Calculated properties

The (100) surface of NpPd2Ge2 in I4/mmm (4.1 Å film) was studied in PBEsol+SOC, where its surface energy equals 1.41 J/m².
CuGePSe (11-20) in R3m (5.8 Å thick layer) was studied in r²SCAN+SOC (remark: doubtful: it includes the strain energy of another functional's geometry), where its surface energy equals 0.62 J/m².
Within r²SCAN+rVV10, TiNb2Cu (110) in P4mm (6.9 Å thick layer) is found to have a surface energy of 2.35 J/m².
TaNbInC (11-20) in P-6m2 (7.9 Å thick layer) was studied in r²SCAN+SOC (remark: doubtful: it includes the strain energy of another functional's geometry), where its surface energy equals 2.35 J/m².
YScCu2 (110) in P4/mmm (4.7 Å thick layer) was studied in HSE06 (remark: doubtful: it includes the strain energy of another functional's geometry), where its surface energy equals 1.16 J/m².
V6Mo (11-20) in R-3 (11.1 Å thick layer) was studied in HSE06 (remark: doubtful: it includes the strain energy of another functional's geometry), where its surface energy equals 3.11 J/m².
NiV2O6 (010) in Amm2 (10.7 Å thick layer) was studied in r²SCAN+rVV10, where its surface energy equals 0.63 J/m².
The (10-10) surface of FrRb2Br3 in P-3m1 (4.3 Å film) was studied in HSE06, where its surface energy equals 0.20 J/m².
The (10-10) surface of YPt2Al in P63/mmc (11.2 Å film) was studied in LDA (remark: doubtful: it includes the strain energy of another functional's geometry), where its surface energy equals 2.27 J/m².
RhCu4Zn5 (110) in P4/mmm (6.3 Å thick layer) was studied in HSE06 (remark: doubtful: it includes the strain energy of another functional's geometry), where its surface energy equals 1.27 J/m².
IrPt3 (100) in P4/nmm (4.1 Å thick layer) was studied in HSE06 (remark: doubtful: it includes the strain energy of another functional's geometry), where its surface energy equals 2.36 J/m².
Within r²SCAN+SOC, Mg2LaY2 (001) in Cmcm (5.5 Å thick layer) (remark: doubtful: it includes the strain energy of another functional's geometry) is found to have a surface energy of 0.90 J/m².